## tetragonal LaFe2C2 in No. 139
MACE-MPA-0 (machine-learned potential) results
lowest optical phonon at the zone centre (negative if imaginary): 86.97 cm⁻¹

## orthorhombic Ga5Al3Sb4As4 in No. 38, uniaxial strain ε = -1.5% along [100]
DFT (r2SCAN) results
lowest optical phonon at the zone centre (negative if imaginary): 51.77 cm⁻¹

## orthorhombic Co2C in No. 58, -1.5% (001) biaxial strain
PET-OMat-S (machine-learned potential) results
lowest optical phonon at the zone centre (negative if imaginary): 139.1 cm⁻¹

## tetragonal Fe5Ni in No. 123, uniaxial strain ε = +3% along [001]
DFT (r2SCAN) results
remark: not the ground state
lowest optical phonon at the zone centre (negative if imaginary): 78.30 cm⁻¹

## rhombohedral MgHfO3 in No. 161
DFT (PBEsol) results
lowest optical phonon at the zone centre (negative if imaginary): 155.4 cm⁻¹
mean electronic relative permittivity: 4.169
long-wavelength refractive index (mean over directions): 2.042
birefringence (extraordinary less ordinary index): -0.029

## cubic Hf3RuCN3 in No. 221
hybrid DFT (HSE06) results
lowest optical phonon at the zone centre (negative if imaginary): -56.45 cm⁻¹

## tetragonal Nb4Ir in No. 87
vdW-DF-cx results
lowest optical phonon at the zone centre (negative if imaginary): 118.3 cm⁻¹

## Cs2Cd3Zr2S8 in P-1
DFT (PBEsol) results
lowest optical phonon at the zone centre (negative if imaginary): 18.78 cm⁻¹
mean electronic relative permittivity: 5.173
long-wavelength refractive index (mean over directions): 2.274

## orthorhombic TiPtCu2 in No. 63
SevenNet-0 (machine-learned potential) results
lowest optical phonon at the zone centre (negative if imaginary): 47.96 cm⁻¹

## monoclinic CrPt2Ni2 in No. 12
SevenNet-0 (machine-learned potential) results
remark: not the ground state
lowest optical phonon at the zone centre (negative if imaginary): 100.2 cm⁻¹

## orthorhombic Al6As5Sb in No. 25
PET-OMat-S+D3(BJ) (machine-learned potential) results
lowest optical phonon at the zone centre (negative if imaginary): 54.94 cm⁻¹
mean lattice thermal conductivity at 300 K: 33.61 W/(m K)
mean lattice thermal conductivity at 300 K with a single isotope of each element: 33.84 W/(m K)

## monoclinic LiAgO2 in No. 15
hybrid DFT (HSE06) results
lowest optical phonon at the zone centre (negative if imaginary): 108.3 cm⁻¹

## trigonal In3Al2GaSb6 in No. 157, +1.5% (0001) biaxial strain, out-of-plane dimension fixed
SevenNet-0 (machine-learned potential) results
lowest optical phonon at the zone centre (negative if imaginary): 44.37 cm⁻¹

## trigonal NaScCdF6 in No. 143
DFT (PBEsol) results
lowest optical phonon at the zone centre (negative if imaginary): 37.95 cm⁻¹

## monoclinic GeTiO4 in No. 9, +2% (100) biaxial strain
DFT (PBEsol) results
lowest optical phonon at the zone centre (negative if imaginary): 18.64 cm⁻¹

## tetragonal AgNi2VS4 in No. 111, uniaxial strain ∥ [110]: +2.4%, transverse dimensions constant
MACE-MPA-0 (machine-learned potential) results
lowest optical phonon at the zone centre (negative if imaginary): 47.86 cm⁻¹

## tetragonal NaK2OCl in No. 127
DFT (r2SCAN) results
remark: doubtful
lowest optical phonon at the zone centre (negative if imaginary): 13.41 cm⁻¹
mean electronic relative permittivity: 2.596
long-wavelength refractive index (mean over directions): 1.611

## trigonal CsLiCdS2 in No. 156
DFT (PBEsol) results
lowest optical phonon at the zone centre (negative if imaginary): 54.84 cm⁻¹
mean electronic relative permittivity: 4.864
long-wavelength refractive index (mean over directions): 2.205

## Ca2ZnGa3Al4 in P-4m2
PET-OMAD-S (machine-learned potential) results
lowest optical phonon at the zone centre (negative if imaginary): 39.94 cm⁻¹

## BaCaBO3F in P-6
DFT-LDA results
lowest optical phonon at the zone centre (negative if imaginary): 107.5 cm⁻¹

## orthorhombic Y3GaO6 in No. 36
DFT (r2SCAN) results
lowest optical phonon at the zone centre (negative if imaginary): 93.43 cm⁻¹

## hexagonal NbW4TiC6 in No. 187
DFT (PBEsol) results
lowest optical phonon at the zone centre (negative if imaginary): 57.16 cm⁻¹

## tetragonal Al3PSb2 in No. 119
DFT (PBEsol) results
lowest optical phonon at the zone centre (negative if imaginary): 57.86 cm⁻¹
mean lattice thermal conductivity at 300 K: 22.79 W/(m K)
lattice thermal conductivity across the c axis at 300 K: 25.48 W/(m K)
mean lattice thermal conductivity at 300 K with a single isotope of each element: 23.11 W/(m K)

## cubic NbPt3 in No. 221, -0.5% (001) biaxial strain
hybrid DFT (HSE06) results
lowest optical phonon at the zone centre (negative if imaginary): 101.8 cm⁻¹

## K2ZnPbO4 in P2/m
hybrid DFT (HSE06) results
lowest optical phonon at the zone centre (negative if imaginary): 82.49 cm⁻¹

## 4H hexagonal Ag, +1% (0001) biaxial strain
EAM (force field) results
lowest optical phonon at the zone centre (negative if imaginary): 56.69 cm⁻¹

## triclinic SrAuF5 in No. 2
SevenNet-0 (machine-learned potential) results
lowest optical phonon at the zone centre (negative if imaginary): 46.38 cm⁻¹

## NbMoS3Se in P3m1, -1.5% uniaxial strain along [11-20]
rVV10 results
lowest optical phonon at the zone centre (negative if imaginary): 23.33 cm⁻¹

## rhombohedral Sn2Ge2SSe3 in No. 160, uniaxial strain ε = -1.5% along [11-20]
DFT (PBEsol) results
remark: doubtful: it relaxed to a cell whose proportions differ from the given one's by over 8%
lowest optical phonon at the zone centre (negative if imaginary): 29.20 cm⁻¹

## rhombohedral PtTe in No. 166, -0.8% (0001) biaxial strain
optB88-vdW results
lowest optical phonon at the zone centre (negative if imaginary): 85.86 cm⁻¹

## rhombohedral Mg6HgO7 in No. 166
DFT (PBEsol) results
remark: doubtful: two programs disagree under PBEsol
lowest optical phonon at the zone centre (negative if imaginary): 14.94 cm⁻¹

## triclinic AlIn3P2AsSb in No. 1, uniaxial strain ε = +1% along [010]
DFT (PBEsol) results
lowest optical phonon at the zone centre (negative if imaginary): 54.74 cm⁻¹